a-ZnO–Al<sub>2</sub>O<sub>3</sub>–In<sub>2</sub>O<sub>3</sub> (81.7 mol% ZnO, 11.2 mol% Al<sub>2</sub>O<sub>3</sub>, 7.1 mol% In<sub>2</sub>O<sub>3</sub>) by r2SCAN meta-GGA (remark: a learned potential made the glass) -> static dielectric constant 11.4
a-Ta<sub>2</sub>O<sub>5</sub>–Bi<sub>2</sub>O<sub>3</sub> (53 mol% Ta<sub>2</sub>O<sub>5</sub>, 47 mol% Bi<sub>2</sub>O<sub>3</sub>) by r²SCAN+rVV10 (remark: a learned potential made the glass) -> mass per unit volume 8.280 g/cc, E-modulus 68.9 GPa, average coordination number of the cations 5.61, average nearest-neighbor bond length 2.128 Å, ΔE<sub>f</sub> -2.40 eV per atom
a-C<sub>42</sub>Si<sub>58</sub> (mass density 2.506 g cm⁻³) by r²SCAN+rVV10 (remark: a learned potential made the glass) -> E-modulus 198 GPa, average nearest-neighbor bond length 2.008 Å, ΔE<sub>f</sub> 0.265 eV per atom, pressure (−Tr(σ)/3) -9.7 GPa
amorphous Si61Al24Y15 oxide by r2SCAN meta-GGA (remark: a learned potential made the glass) -> static dielectric constant 6.67
amorphous As24Si11.5Ga11Se53.5 by r²SCAN+D3 (remark: a learned potential made the glass) -> computed E<sub>g</sub> excluding tail states 1.84 eV
a-Al<sub>2</sub>O<sub>3</sub>–La<sub>2</sub>O<sub>3</sub>–HfO<sub>2</sub>–ZrO<sub>2</sub> (24.1 mol% Al<sub>2</sub>O<sub>3</sub>, 21.9 mol% La<sub>2</sub>O<sub>3</sub>, 40.9 mol% HfO<sub>2</sub>, 13.1 mol% ZrO<sub>2</sub>) by r2SCAN meta-GGA (remark: a learned potential made the glass) -> static dielectric constant 18.0
a-SnO<sub>2</sub>-Al<sub>2</sub>O<sub>3</sub>-Ga<sub>2</sub>O<sub>3</sub>-ZnO (molar ratio 85.9:4.3:4.3:5.4) by r2SCAN meta-GGA (remark: a learned potential made the glass) -> static dielectric constant 13.7
amorphous Hf53La38Zr9 oxynitride with 36% N by r²SCAN+rVV10 (remark: a learned potential made the glass) -> mass per unit volume 7.921 g/cc, E-modulus 115 GPa, average coordination number of the cations 5.99, average nearest-neighbor bond length 2.277 Å, ΔE<sub>f</sub> -2.97 eV per atom